Calculated properties

[r2SCAN+rVV10] bare bixbyite In2O3(111), reaction In* + CH3OH(g) → In(OCH3)* + H* (on O) at a top In atom (originally bonded to 5 O), 1.78 nm² cell (remark: not checked against measurements; a state may be metastable): ΔE_rxn for the ligand-uptake step = -0.74 eV
[one-shot HSE06 on r2SCAN+rVV10 orbitals and geometries] m-Hf0.5Zr0.5O2 (100) slab in vacuum (P21/c, 6 cation layers), Hf and Zr on alternating planes, each surface covered with 1 HCl per 27 Å² cell (remark: this method missed its lab check; sensitive to the arrangement of H; the k-mesh can miss a band edge): IE from the bulk valence band edge (higher-E_vac face) = 9.45 eV, bulk-referenced IP of the surface with the lower vacuum energy = 9.41 eV
[ωB97X-D3(BJ)] gas-phase ligand exchange MoCp2Cl2 + AlH3 → MoHCp2Cl + AlH2Cl: d(Al–Cl) of the new bond in the second product = 2.10 Å, Mayer's bond order for the new aluminum-chlorine bond in the second-listed product = 1.18, Hirshfeld charge of the aluminum atom in the second product = 0.52 e
[HSE06] β-Si3N4 in P63/m, Sn on Si's site, charge -1, spin 1/2, about Cs symmetry, nucleus: Si with 4 N at 1.67 to 1.76 Å, 3.02 Å from the atom with the most spin, mean of 2 alike (remark: this charge is never the stable one): site spin magnetisation (Voronoi-cell integration) = 0.006 electrons, atomic p spin population ρp (PAW sphere) = 0.002 electrons, atomic d spin population ρd (PAW sphere) = 0.002 electrons
[B3LYP-D4/C-PCM] the first transition state in the aqueous cleavage of the Ti-O bond of Ti(OH)3-OSi(OH)3 (a cluster model of a silicate of Ti) by HF, 3 further explicit waters, etchant at 1 mol/L, a path on which the metal first binds the new group; at this point: Ti-F forms and H transfer: length of the Ti–O bond to the leaving group = 1.835 Å, magnitude of the imaginary vibrational frequency = 62 cm^-1, length of the partially formed Ti-F bond = 3.078 Å, entering group–reaction centre–leaving group angle = 80 °
[r2SCAN+rVV10] wurtzite-type AlN(0001) layer contacted on both sides by grounded MoSi2(110) electrodes, 8 cation planes thick, tetragonal MoSi2 strained to fit the film, abrupt single-domain model, polarized from bottom to top, with one N moved from the film's outermost layer into the electrode at the top interface, one per 75 Å², neutral cell, planes counted from the interface that the polarization points away from (remark: not checked against measurements; an electrode reconstructed): out-of-plane polar cation–anion displacement δz in cation plane 7 = 0.56 Å, out-of-plane polar cation–anion displacement δz in cation plane 8 = 0.71 Å
[rev-vdW-DF2] cyclo-CH2CH2CH2CHCH adsorption structure on Cu(111): change in zero-point energy upon adsorption = 0 eV, sum of net atomic Bader charges over the adsorbate = 0.02 e, work function shift on adsorption at 1 adsorbate per 0.9 nm² = -0.97 eV, wavenumber of the stiffest harmonic adsorbate mode = 3065 cm^-1
[HSE06-D3(BJ)//r2SCAN+rVV10] chlorinated monoclinic HfO2(-111), with 9.2 Cl per nm², ligand transfer Cl* + CH3COOH → CH3COO* + HCl, which hands CH3COO to a top Hf atom (originally bonded to 4 O and 3 Cl), 1.31 nm² cell (remark: r2SCAN+rVV10 missed its lab check on barriers; a far lower form of the product probably exists; includes the strain of a crowded layer): reverse reaction barrier with the products still adsorbed = 0.87 eV
[r²SCAN] NTi in Fm-3m, C_N at the (111) CTB with a cation twin plane: QTAIM charge of C in the site adjacent to the fault plane = -1.94 e, nearest-neighbor distance of C on the site nearest the fault plane = 2.079 Å, Q_Bader(C), far from the fault = -1.98 e, nearest-neighbor distance of C far from the fault = 2.099 Å, relaxation volume at a bulk-like site far from the fault plane = 1.2 Å³
[B2GP-PLYP-D3(BJ)//ωB97X-D3(BJ)] gas-phase negative ion formation via e⁻ + C2H3Cl → C2H3 + Cl⁻, parent molecule: chloroethylene (remark: not checked against measurements): thermodynamic threshold energy at 0 K = 0.46 eV
[r2SCAN + T-matrix] wurtzite BeO, B at the Be position, q = -1, B displaced from the lattice site after relaxation (remark: not checked against measurements; the defect's scattering is probably a little low; a weak resonance can come from the cell's size): phonon-scattering resonance frequency f_res = 4.8 THz
[PBEsol + defect scattering theory] SiY in Cmcm, Si self-interstitial (remark: not checked against measurements): direction-averaged residual resistivity per atomic percent in the dilute limit = 46.9 μΩ cm per at.%
[DD-PBE0] interstitial Cl in amorphous InGaZnO4, at a site where it rests at charge -1 as a chloride ion, with Cl bonded to Ga at 2.50 Å, In at 2.66 Å, Zn at 2.77 Å, In at 2.96 Å, Fermi level at the conduction band minimum, against ½Cl2 (remark: a learned potential made the glass; not checked against measurements; one site in one model): defect formation energy E^f[X^q] for q = -1 = -1.20 eV
[r2SCAN with half a core hole] In-Ga-Zn oxide (amorphous, 3:1:1 metal atomic ratio), O atom (of a hydroxyl; neighbours Zn at 1.97 Å (which has 4 O), In at 2.20 Å (6 O); H at 0.988 Å; 0.99 Å from the defect) at interstitial H (charge +1; as a hydroxyl; nearest metals Zn at 2.4 Å, In at 2.6 Å, Ga at 2.7 Å, In at 3.1 Å and In at 3.1 Å), broadening of 1 eV, energy axis shifted so the ZnO peak matches experiment (remark: not checked against measurements; a learned potential made the glass): peak absorption cross section at the oxygen K edge (1st peak out of 3) = 0.74 Mb, absolute height of the 2nd of 3 peaks in the oxygen K-edge absorption spectrum = 1.17 Mb, absolute height of the 3rd of 3 oxygen K-edge absorption peaks = 1.35 Mb
[PBE0-D3(BJ)//ωB97X-D3(BJ)] the gas-phase dissociative ionization e⁻ + PH2(OSiMe3) → PH(OSiMe3)⁺ + H + 2 e⁻ (remark: not checked against measurements): thermodynamic threshold energy at 0 K = 10.64 eV
[a mean-field microkinetic model on r2SCAN+rVV10//rev-vdW-DF2 (worse than guessing on published processes)] thermal Rh ALD (precursor: Rh(COD)Cp, reactant: N2O, substrate: Rh(111)), doses: 10 Pa for 2 s then 100 Pa for 10 s, with 5 s purges, cod: 1,5-cyclooctadiene (remark: this model missed its lab check; the model has no sink for the precursor's carbon, so any that stays limits growth; no sign that the precursor is stable; the slab's lower magnetic state isn't used): highest temperature of the ALD window, scanned from 50 to 400 °C = 400 °C